Within r2SCAN + T-matrix and Boltzmann transport, interstitial Fe in zinc-blende GaAs (space group F-43m) (neutral, 2 unpaired electrons, 1e20 defects/cm³) (remark: this method missed its lab check; leaves out scattering by the defect's spin or reorientation) is found to have a mean phonon scattering rate at 0.5 THz due solely to defect-induced IFC changes of 0.025 ns⁻¹, a mean phonon scattering rate at 1 THz due solely to defect-induced IFC changes of 0.49 ns⁻¹, a mean phonon scattering rate at 1.5 THz due solely to defect-induced IFC changes of 4.5 ns⁻¹, a mean phonon scattering rate at 2 THz due solely to defect-induced IFC changes of 34 ns⁻¹, a mean phonon scattering rate at 3 THz due solely to defect-induced IFC changes of 30 ns⁻¹ and a mean phonon scattering rate at 4 THz due solely to defect-induced IFC changes of 7.2 ns⁻¹. Within transition-state theory on rev-vdW-DF2//r2SCAN+rVV10, the reaction O-H* + HfCp(NMe2)3 → O-Hf(C5H5)(NMe2)2* + HNMe2 (HfCp(NMe2)3 = (cyclopentadienyl)tris(dimethylamido)hafnium) at a full inhibitor layer of bis(dimethylamino)dimethylsilane (bound by SiMe2(NMe2)2 + H* → SiC4H12N* + C2H7N; 1.7 per nm²) on OH-terminated amorphous HfO₂ (6.7 OH nm⁻²) (surface cell area 1.19 nm², p = 10 Pa) (remark: not checked against measurements; a product has no bond to the surface, and might desorb; a surface atom is drawn up, over an unknown barrier; one patch of a glass that a learned potential made; with estimated vibrations) is found to have a log10 of the backward rate constant (s⁻¹) at 250 °C of 3.3. Within r2SCAN, an O atom (bonded to 1 Ga and 3 Zn; to 1 Ga and 2 Zn without the defect; 2.95 Å from the defect) at an O vacancy (charge +2; the missing O was bonded to 2 Ga and 2 Zn; nearest metals Ga at 2.1 Å, Zn at 2.4 Å, Zn at 2.8 Å, Ga at 3.0 Å and Zn at 3.4 Å) in amorphous Ga-Zn-O with Ga:Zn = 1:2 (remark: such values missed their lab check; a learned potential made the glass; includes a lasting rearrangement of the glass) is found to have a ¹⁷O C_Q of -3.14 MHz and a ηQ of 0.87. Within ωB97X-D3(BJ), the TS of the protolysis Rh(CH₂CHCH₂)₃(g) + CH₃OH(g) → Rh(CH₂CHCH₂)₂(CH₃O)(g) + CH₃CHCH₂(g) (on the singlet potential energy surface) is found to have a r(H–C) for the bond being formed of 1.34 Å and a Mayer bond order of the forming H-C bond of 0.59. Within HSE06 ΔSCF, a Si atom (bonded to 3 O at 1.62 to 1.63 Å and 1 Si at 2.31 Å; 1.5 Å from the defect's centre; 1.0 Å into the amorphous SiO2 from the interface) at an O vacancy (charge 0; 1.7 Å into the amorphous SiO2 from the interface) in a stack of amorphous Al₂O₃/amorphous SiO₂ heterostructure (remark: atoms' shifts narrowly missed their lab check; one small model of the interface; the frozen core made Si's shifts 12% too large in test molecules) is found to have a ΔEB(Si 2p) referenced to the average line position inside the a-SiO₂ layer without the defect of -1.20 eV. hcp Cs was studied in r2SCAN + Boltzmann transport with electron-phonon scattering (remark: this method missed its lab check on Hall coefficients for a constant mean free path), where its ordinary Hall coefficient R0 at 295 K in a weak field parallel to a (negative for electron-like carriers) equals -7.81 ×10⁻¹⁰ m³/C, its ordinary part of the weak-field Hall coefficient at 295 K for H//c (RH < 0 if electron-like) equals -7.46 ×10⁻¹⁰ m³/C, its direction-averaged ordinary low-field Hall coefficient RH at 295 K (negative for electrons) equals -7.69 ×10⁻¹⁰ m³/C and its μ_Hall (295 K, e-ph scattering only, from direction-averaged quantities) equals 110 cm2/V·s. antipolar orthorhombic (Pbca) HfO2 with Zr on 75% of the cation sites, with the dopants filling adjacent cation planes in turn, normal to the polar phase's a axis (fully relaxed Zr₂₄Hf₈O₆₄ supercell) was studied in PBEsol, where its min(apc, bpc, cpc) equals 5.014 Å, its intermediate axis length of the pseudocubic unit cell equals 5.065 Å and its longest pseudocubic axis equals 5.241 Å. MoF₅ adsorbed on the Mo(110) surface precovered with 23.2 × 10^14 B atoms/cm² (1.12 nm² surface supercell) was studied in optB88-vdW//rev-vdW-DF2 (remark: the same calculation in rev-vdW-DF2 missed its lab check on clean surfaces; a ligand has nearly left the adsorbed molecule; an adsorbed state may be short-lived; it may split as it lands), where its adsorption energy difference from the bare surface (positive if weaker) equals 1.93 eV. Naᵢ in InSb (chemical potentials referenced to the elemental phases) was studied in HSE06 (remark: an unsure finite-size correction; a lower state may be missing; not checked against measurements), where its energy of defect formation with the Fermi level at the gap centre equals -0.44 eV, its lowest-formation-energy charge state at midgap equals 1 e and its defect formation energy at the valence band maximum (q = +1) equals -0.62 eV. Within r2SCAN on HSE06 geometries, V_{N} in GaN (charge +2, spin 1/2, about C3v symmetry, nucleus: Ga with 4 N at 1.93 to 2.00 Å, 5.3 Å from the atom with the most spin, mean of 3 alike) (remark: this charge is never the stable one; rough, as it's sensitive to the k-mesh; the isotropic part lacks core polarization; in a test radical the isotropic part was over 25% off the all-electron value) is found to have a ⁶⁹Ga isotropic hyperfine coupling of 20.6 MHz and a ⁶⁹Ga anisotropic hyperfine parameter b (A∥ = a + 2b) of 1.33 MHz. Within r2SCAN, a free-standing 0.67 nm thick (010) film of NiSi (space group Pnma, #62) (slab of 4 atomic layers, ordered N adlayer (3.5 atoms/nm²) on the top surface) is found to have an optimized spacing between layers 1 and 2, counted from the top surface of 1.628 Å, an optimized spacing between layers 2 and 3, counted from the top surface of 1.672 Å and an optimized spacing between layers 3 and 4, counted from the top surface of 1.577 Å. Within rev-vdW-DF2, the reaction SiF2I2* → SiF2I* + I* on Si-terminated C49-TiSi2(021) (axes a < c < b) (remark: this method missed its lab check) is found to have an Ea from the adsorbed reactant of 0.09 eV and an energy of the activated complex relative to the reactant in the gas phase of -0.35 eV. The etch step H(g) → H (on its neighbour Si), with none of the surface's bonds parted (the first reaction of H• near the Si-Si back bond of (*Si)3SiH) on Si(111), with one H on each top Si atom (1.15 nm² cell) was studied in r2SCAN+rVV10, where its ZPE correction to the reaction energy (separated reactants → product) equals 0.13 eV. Ge (space group Fd3̄m, #227) (uniaxial strain ⊥ (111), zero transverse strain) was studied in HSE06 on r2SCAN geometries (remark: on a coarse k-mesh that may miss the band edges), where its energy gap Eg at the strain of maximum r2SCAN stress equals 0.00 eV. the vapor-phase elimination of atomic Br from SiClBrI to give SiClI was studied in PBE0-D3(BJ)//ωB97X-D3(BJ) (remark: not checked against measurements), where its bond dissociation energy D_0 equals 2.40 eV. Within LAK on r2SCAN geometries, a Ga atom (bonded to 4 O at 1.80 to 1.85 Å) (the lower in coupling of 2 such) in In-Ga-Zn oxide (amorphous, 1:2:1 metal atomic ratio) (quenched, defect-free, sample ID 3) (remark: such values missed their lab check; a learned potential made the glass) is found to have a ⁷¹Ga quadrupolar coupling constant C_Q of -11.8 MHz.